{"compound": "S on the N site of a two-Si-coordinated N dangling bond near the interface of Si3N4 on the polar surfaces of GaN", "system": "Si3N4/GaN interface #1 (Ga-polar, (0001)), 2.7 Å on the amorphous Si3N4 side", "method": "HISS", "remark": "one site in one model; not checked against measurements", "passivation reaction energy (negative if exothermic) exchanging atoms with orthorhombic S8 and N2 molecules (Fermi level at mid-gap of GaN) [eV]": 0.36}